Simulation summary

## Ba3In2Te4 [P-3m1]
r2SCAN+rVV10 results
incompressibility: 30 GPa